Computed values

crystal	case	theory	remark	result
free-standing (011) slab of antipolar orthorhombic (Pbca) Hf<sub>0.5</sub>Zr<sub>0.5</sub>O<sub>2</sub> with 3 cation layers	indexed on a 10.0 × 5.2 × 5.1 Å cell, Hf and Zr in alternate planes, bare	r²SCAN+rVV10	not checked against measurements	bulk energy of the parent phase with respect to monoclinic P21/c bulk 21.6 meV per cation
free-standing (101) slab of polar orthorhombic (Pca21) HfO<sub>2</sub> with 8 cation layers	polar axis c, 1×2 cell, with 3 × (F⁻ added on the positive face and O replaced by F on the negative face) per 73 Å² cell	one-shot HSE06 on r²SCAN+rVV10 orbitals and geometries	not checked against measurements	bulk energy of the parent phase with respect to monoclinic P21/c bulk 71.9 meV per cation; ionisation energy change ΔIE from the bare film (bulk band-edge reference, two-face average) 1.01 eV